Computed values

Formula & Symmetry & System & Theory & Remark & Surface energy [J/m2] \\
\hline
RbAgHgTe2 & C2/m & (100) surface, 13.7 Å film & PET-OMAD-S (machine-learned potential) & - & 0.15 \\
CoHfGe & Pnma & (001)-oriented surface, 3.6 Å film & SevenNet-0 (machine-learned potential) & - & 2.06 \\
MoLaO₄ & C2/c & (010)-oriented surface, 5.7 Å film & GGA-PBEsol & - & 0.95 \\
pucherite (VBiO₄) & - & (010)-oriented surface, 5.9 Å film & MACE-MPA-0 (machine-learned potential) & - & 0.24 \\
CuSn2 & Fm-3m & (311) surface, 9.6 Å film & BEEF-vdW & doubtful: it includes the strain energy of another functional's geometry & 0.51 \\
La3AuAl3Si2 & P-62m & (10-10) surface, 18.7 Å film & HISS & doubtful: it includes the strain energy of another functional's geometry & 0.95 \\
WVTi & P4/nmm & (100)-oriented surface, 9.3 Å film & LDA & doubtful: it includes the strain energy of another functional's geometry & 2.97 \\
In₄AuRh & P4/mmm & (101)-oriented surface, 7.4 Å film & r2SCAN+SOC & doubtful: it includes the strain energy of another functional's geometry & 0.82 \\
Al₆NiRu₃ & Amm2 & (010)-oriented surface, 8.6 Å film & HSE & doubtful: it includes the strain energy of another functional's geometry & 1.97 \\
MnAuCs₂Br₆ & I4/mmm & (100)-oriented surface, 7.7 Å film & GGA-PBEsol & - & 0.11 \\
PrSF & P4/nmm & (100) surface, 3.9 Å film & GAM & doubtful: it includes the strain energy of another functional's geometry & 0.33 \\
Ta3Mn & P4/mmm & (110) surface, 8.8 Å film & MACE-MPA-0 (machine-learned potential) & - & 2.37 \\
SnHgTl₂Te₄ & I4̄2m & (100)-oriented surface, 16.8 Å film & GGA-PBEsol & - & 0.20 \\
Pt₅Co₄Fe & Pmmm & (110)-oriented surface, 8.6 Å film & r²SCAN & - & 1.83 \\
InAgGeO₄ & I4̄ & (100)-oriented surface, 8.1 Å film & SevenNet-l3i5 (machine-learned potential) & - & 0.66 \\
ordered SrSe₀.₈Te₀.₂ & I4/m & (001)-oriented surface, 6.3 Å film & r2SCAN+D3(BJ) & - & 0.48 \\
SnPd₄Mg₅ & P4/mmm & (110)-oriented surface, 8.8 Å film & SevenNet-l3i5 (machine-learned potential) & - & 0.77 \\
Sc2SbBi & Pbcm & (010) surface, 7.2 Å film & PET-OMat-S (machine-learned potential) & - & 0.69 \\
AuPt₃ & Pmmm & (110)-oriented surface, 4.6 Å film & SevenNet-0 (machine-learned potential) & - & 1.30 \\
ZnAgPO₄ & I4̄ & (100)-oriented surface, 7.7 Å film & LDA & doubtful: it includes the strain energy of another functional's geometry & 0.68 \\
BiPd₂Ca₂ & P4/mbm & (100)-oriented surface, 11.6 Å film & LDA (VWN) & doubtful: it includes the strain energy of another functional's geometry & 0.97 \\
Nb3In & P4/mmm & (110) surface, 4.8 Å film & HSE & doubtful: it includes the strain energy of another functional's geometry & 1.87 \\
InZnPtBa & R3m & (112̄0)-oriented surface, 9.0 Å film & HISS+SOC & doubtful: it includes the strain energy of another functional's geometry & 0.75 \\
Sn₂IrRhBa & P4/nmm & (100)-oriented surface, 6.9 Å film & vdW-DF-cx & doubtful: it includes the strain energy of another functional's geometry & 1.20 \\